DFT results

Task: estimate the RPBE//rev-vdW-DF2 result for CHC(O)O(ads) on Ir(111) (remark: the same calculation in rev-vdW-DF2 missed its lab check).
Answer: E_form (ref. CH4(g), H2O(g), H2(g)) 3.99 eV

Q: What does transition-state theory on r2SCAN+rVV10 give for the reaction [C7H5O2]* + Ru(EtCp)2 → EtCp* + [C7H5O2]Ru(EtCp) (Ru(EtCp)2 = bis(ethylcyclopentadienyl)ruthenium) at a full inhibitor layer of benzoic acid (bound by PhCOOH + NH2* → C7H5O2* + NH3; 4.3 per nm²) on amorphous Si3N4 with 4.3×10¹⁴ cm⁻² NH2 and 4.3×10¹⁴ cm⁻² NH (surface cell area 1.16 nm², p = 10 Pa) (remark: not checked against measurements; from a constrained structure, not a true saddle; its edge-sharing tetrahedra may be unusually reactive; one patch of a glass that a learned potential made; the final products' energy is unknown; the slab has a lower form; with estimated vibrations)?
A: The log10 of net reaction events per site per second at 150 °C, disregarding competing reactions is -121.6, the log10 of net reaction events per site per second at 250 °C, disregarding competing reactions is -98.6 and the log10 of net reaction events per site per second at 350 °C, disregarding competing reactions is -83.0.